Formula, Space group, Method, Result
Ce₂CmN₃, Immm, r2SCAN meta-GGA, heat of formation -1.65 eV per atom
Bi3InSn2Se8, C2/m, HSE06 hybrid DFT, calculated direct band gap 0.74 eV; bandgap calculated with spin–orbit coupling (SOC) 0.09 eV; calculated SOC-corrected minimum direct gap 0.17 eV